Computed values

formula, space group, case, theory, remark, surface energy σ [J/m²], experiment
PbCdSSe (11-20) surface, R3m, film thickness 6.1 Å, PBEsol, -, 0.37, -
lanthanum copper oxysulfide (100) surface, P4/nmm, film thickness 8.0 Å, PBE+D3(BJ), doubtful: it includes the strain energy of another functional's geometry, 1.07, -
Co2Fe (0001) surface, P-3m1, film thickness 18.5 Å, PBE, -, 2.25, -
fcc gold (001) surface, -, film thickness 4.1 Å, EAM (force field), -, 1.47, Au (Fm-3m): mean surface energy 1.35 J/m²
MgZrO3, R3c, "(11-20) surface, 5.3 Å film", PBE, -, 0.97, -
IrCu3Al5, Imm2, "(010) surface, 6.5 Å film", PBE, doubtful: it includes the strain energy of another functional's geometry, 1.15, -
InAlNSb, R3m, "(11-20) surface, 3.8 Å film", PET-OMAD-S (machine-learned potential), -, 0.32, -
orthorhombic PtSi, Pnma, "(001) surface, 11.8 Å film", PBEsol, -, 1.73, -
Al2NP (11-20) surface, R3m, film thickness 3.4 Å, PET-OMAD-S (machine-learned potential), -, 0.55, -
ordered Mg0.75Zn0.25S (110) surface, P4/mmm, film thickness 10.2 Å, LDA, -, 0.52, -
VWO4 (010) surface, Cmmm, film thickness 13.5 Å, PBE, doubtful: it includes the strain energy of another functional's geometry, 0.73, -
Li3As, P6/mmm, "(11-20) surface, 6.8 Å film", PBE, -, 0.55, -
T2-Al2MgC2 (10-11) surface, -, film thickness 10.5 Å, r2SCAN, -, 1.62, -
ordered Mo0.75W0.25Si2 (010) surface, Immm, film thickness 11.8 Å, CHGNet 0.3.0 (machine-learned potential), -, 0.63, -
NaNCO (11-20) surface, R3m, film thickness 5.2 Å, r2SCAN, -, 0.28, -
germanium antimonide (001) surface, Fm-3m, film thickness 14.3 Å, PET-OMat-S (machine-learned potential), -, 0.27, -
ordered PtGe0.5Si0.5 (010) surface, Pmc2_1, film thickness 18.1 Å, PET-MAD-S 1.6 (machine-learned potential), -, 1.78, -
ZrO2, Pca21, "(100) surface, 5.3 Å film", PBE, doubtful: it includes the strain energy of another functional's geometry, 1.08, "ZrO2 (amorphous): mean surface energy 0.7 J/m² (surface enthalpy, derived from experimental data)"
sinoite (disilicon dinitride oxide), -, "(010) facet, film thickness 8.3 Å", PBEsol+D3, -, 2.50, -
CdHgSe2, P3m1, "(11-20) surface, 6.6 Å film", MACE-MPA-0 (machine-learned potential), -, 0.19, -
yttrium tetraboride (100) surface, P4/mbm, film thickness 10.6 Å, PBE, -, 2.47, -
cobalt aluminide (11-20) surface, R-3m, film thickness 5.4 Å, PET-OMat-S (machine-learned potential), -, 1.86, -
vacancy-ordered double perovskite rubidium hexachlorotitanate (111) surface, -, film thickness 5.9 Å, LDA, doubtful: it includes the strain energy of another functional's geometry, 0.11, -
strontium hexaboride (311) surface, Pm-3m, film thickness 6.3 Å, r2SCAN, -, 2.51, -
In3PSb2 (11-20) surface, P3m1, film thickness 8.9 Å, PBEsol, -, 0.42, -
wurtzite gallium arsenide (11-20) surface, -, film thickness 6.0 Å, r2SCAN, doubtful: it includes the strain energy of another functional's geometry, 0.67, "GaAs (zinc-blende, F-43m): surface energy 0.86 J/m² ((110) face)"
MgCdSTe, R3m, "(11-20) surface, 8.6 Å film", r2SCAN, doubtful: it includes the strain energy of another functional's geometry, 0.33, -
WGeSi (100) surface, I4mm, film thickness 8.1 Å, SevenNet-0 (machine-learned potential), -, 1.45, -
matlockite-type BaFCl, P4/nmm, "(100) surface, 8.9 Å film", PBE, -, 0.37, -
lautite (CuAsS), -, "(010) facet, film thickness 5.6 Å", PBEsol, -, 0.50, -
CdPbS2 (11-20) surface, R-3m, film thickness 8.0 Å, PET-MAD-S 1.6 (machine-learned potential), -, 0.37, -
theta-Al2O3, C2/m, "(100) surface, 22.9 Å film", PBE, doubtful: it includes the strain energy of another functional's geometry, 0.59, Al2O3 (phase not stated): mean surface energy 0.9 J/m²